Task: estimate the result of a mean-field microkinetic model on rev-vdW-DF2 (worse than guessing on published processes) for thermal ALD of Cu on Cu(111) from [Cu(iPr-amd)]2, then O2, then H2 (doses: 10 Pa for 2 s then 100 Pa for 10 s then 100 Pa for 10 s, with 5 s purges, iPr-amd: N,N'-diisopropylacetamidinate) (remark: this model missed its lab check; the precursor already loosens a ligand as it lands; the model has no sink for the precursor's carbon, so any that stays limits growth; saturation is unsure, as dense layers rebuild the surface; no growth of Cu, with solid C favoured; that may be false, as this functional puts deposition too far uphill).
Answer: net areal density of Cu atoms added per cycle at 100 °C 0.00 atoms/nm²